When BaZrS3 (perovskite, Pnma) is measured, the band gap is 1.73 eV (direct, UV-Vis and photoluminescence). Within r2SCAN+rVV10, hexagonal BaZrS$_3$ (P6$_3$/mmc, hexagonal) is found to have a calculated bandgap of 0.18 eV.
Within r2SCAN+rVV10, Rb2ThSnTe4 (P2/m) is found to have a calculated bandgap of 1.15 eV.
Within HSE06, (H3O)ClO4 (P21/c) is found to have a calculated bandgap of 7.95 eV.
orthorhombic Bi$_3$BS$_6$ (Cmc2$_1$, orthorhombic) was studied in HSE06, where its calculated bandgap equals 1.96 eV.
triclinic C$_3$H$_{12}$N$_{12}$O$_3$ (P-1, triclinic) was studied in HSE06, where its calculated bandgap equals 4.50 eV.
orthorhombic BaAuP (Cmcm, orthorhombic) was studied in HSE06, where its calculated bandgap equals 0.22 eV.
Within HSE06, cubic CaCu$_3$Cr$_2$Sb$_2$O$_{12}$ (Pn-3, cubic) is found to have a calculated bandgap of 3.29 eV.
monoclinic Ca$_2$Mg$_5$Si$_8$O$_{22}$F$_2$ (C2/m, monoclinic) was studied in GW (G0W0 from r2SCAN), where its calculated bandgap equals 8.76 eV.
Within HSE06, rhombohedral MgSeO$_3$·6H$_2$O (R3, rhombohedral) is found to have a calculated bandgap of 6.66 eV.
Nd2Si2O7 (P21/c) was studied in HSE06 (remark: 4f levels left out), where its calculated bandgap equals 6.37 eV.
tetragonal LiMgScF$_6$ (P4$_2$nm, tetragonal) was studied in r2SCAN, where its calculated bandgap equals 7.32 eV.
Within HSE06, PbMnIrO6 (P-31c) is found to have a calculated bandgap of 0.65 eV.